First-principles data

Crystal; Space group; System; Functional; Remark; Result
AuCo2Si4; R-3m, No. 166; -; r2SCAN; -; "lattice parameter a 3.677 angstrom; lattice parameter c 24.71 angstrom"
GaIn2N3; P-3m1, No. 164; -; r2SCAN; -; "lattice parameter a 3.196 angstrom; lattice parameter c 7.856 angstrom; theoretical density 8.158 g/cm³; average nearest-neighbor distance 2.240 angstrom; minimum distance between any two atoms 2.182 angstrom"
FeCo2Si; Fm-3m, No. 225; In on the Co site, on 1 of 16 sublattice sites; PBEsol; -; "lattice parameter a 5.609 angstrom; avg. dopant–NN distance (8 neighbors) 2.576 angstrom; per-atom volume change ΔV/V_0 3.221 %"
LaBi2Sb2; Cmcm; -; PBEsol; -; "lattice parameter a 4.479 angstrom; cell parameter along the b axis 27.45 angstrom; lattice parameter c 4.738 angstrom; theoretical density 9.128 g/cm³; average nearest-neighbor distance 3.258 angstrom; minimum distance between any two atoms 3.225 angstrom"
Ni4PtCo2Fe; P4mm, No. 99; -; r2SCAN; -; "lattice parameter a 3.566 angstrom; lattice parameter c 7.184 angstrom"
BaAl2Sn2; I4/mmm; -; PBEsol; -; "lattice parameter a 4.656 angstrom; lattice parameter c 12.39 angstrom"
Bi2Se2ClI; P3m1, No. 156; Ti on the Bi site (6-fold site), on 1 of 8 sublattice sites; r2SCAN+D3(BJ); -; "lattice parameter a 4.128 angstrom; lattice parameter c 12.80 angstrom; avg. dopant–NN distance (6 neighbors) 2.577 angstrom; per-atom volume change ΔV/V_0 -2.329 %"
NiRuMoW; Pmm2, No. 25; -; r2SCAN; -; "lattice parameter a 2.749 angstrom; cell parameter along the b axis 4.320 angstrom; lattice parameter c 4.677 angstrom"
MoTa7; P-1, No. 2; -; r2SCAN; -; "lattice parameter a 3.272 angstrom; cell parameter along the b axis 4.654 angstrom; lattice parameter c 9.716 angstrom"
RhScSr3O6; R-3c, No. 167; La on the Sr site, on 1 of 12 sublattice sites; r2SCAN; -; "lattice parameter a 9.676 angstrom; lattice parameter c 11.10 angstrom; avg. dopant–NN distance (8 neighbors) 2.569 angstrom; per-atom volume change ΔV/V_0 0.445 %"
Mg5Au3; I4/mcm; -; r2SCAN; -; "lattice parameter a 10.60 angstrom; lattice parameter c 5.338 angstrom; theoretical density 7.894 g/cm³; average nearest-neighbor distance 2.762 angstrom; minimum distance between any two atoms 2.669 angstrom"
AgPt2; P3, No. 143; -; r2SCAN; -; "lattice parameter a 5.600 angstrom; lattice parameter c 6.973 angstrom"
Hf2BiNaO6; C2/m, No. 12; N on the O site (2-fold site), on 1 of 18 sublattice sites; PBEsol; -; "lattice parameter a 10.93 angstrom; cell parameter along the b axis 5.704 angstrom; lattice parameter c 5.506 angstrom; mean shortest interatomic distance from the doping site 2.026 angstrom; per-atom volume change ΔV/V_0 -4.159 %"
AuRhMg2; P4/mmm, No. 123; Cu on the Au site, on 1 of 8 sublattice sites; r2SCAN; -; "lattice parameter a 3.228 angstrom; lattice parameter c 6.065 angstrom; avg. dopant–NN distance (14 neighbors) 2.931 angstrom; per-atom volume change ΔV/V_0 -0.763 %"
Ta2Se; P4/nmm, No. 129; Gd on the Ta site (14-fold site), on 1 of 16 sublattice sites; rVV10; doubtful; "lattice parameter a 3.424 angstrom; lattice parameter c 10.26 angstrom; avg. dopant–NN distance (14 neighbors) 3.113 angstrom; per-atom volume change ΔV/V_0 1.474 %"
Al5FeSc; P4/mmm, No. 123; -; r2SCAN; -; "lattice parameter a 4.119 angstrom; lattice parameter c 6.625 angstrom"
AuNi5Se8; F-43m; -; r2SCAN; -; lattice parameter a 10.13 angstrom
Cs2InF5; P4/mmm; -; r2SCAN; -; "lattice parameter a 6.664 angstrom; lattice parameter c 4.247 angstrom"
Cd4ZnTe5; Cm; Bi substituting for Te (site 3 of 5), 1 in 15; r2SCAN; -; "lattice parameter a 15.28 angstrom; cell parameter along the b axis 4.546 angstrom; lattice parameter c 11.21 angstrom; avg. dopant–NN distance (4 neighbors) 2.797 angstrom; per-atom volume change ΔV/V_0 0.322 %"
Mg3ZnO4; P-43m; -; r2SCAN; -; lattice parameter a 4.555 angstrom
CaGeO3 wollastonite; P-1, No. 2; Te on the Ge site (site 2 of 3), on 1 of 6 sublattice sites; HSE06; -; "lattice parameter a 7.284 angstrom; cell parameter along the b axis 7.476 angstrom; lattice parameter c 8.277 angstrom; avg. dopant–NN distance (4 neighbors) 1.971 angstrom; per-atom volume change ΔV/V_0 -0.791 %"
Al9Mg5; R-3m, No. 166; Zn on the Al site (site 1 of 3), on 1 of 36 sublattice sites; r2SCAN; -; "lattice parameter a 5.354 angstrom; lattice parameter c 32.09 angstrom; avg. dopant–NN distance (6 neighbors) 2.668 angstrom; per-atom volume change ΔV/V_0 -0.314 %"
Al3YC3; P63/mmc, No. 194; Zn on the Al site (3-fold site), on 1 of 24 sublattice sites; r2SCAN; -; "lattice parameter a 3.425 angstrom; lattice parameter c 17.26 angstrom; avg. dopant–NN distance (3 neighbors) 2.029 angstrom; per-atom volume change ΔV/V_0 0.360 %"
hexagonal WSi2; -; Au on the Si site, on 1 of 18 sublattice sites; r2SCAN; -; "lattice parameter a 4.652 angstrom; lattice parameter c 6.546 angstrom; avg. dopant–NN distance (10 neighbors) 2.671 angstrom; per-atom volume change ΔV/V_0 2.144 %"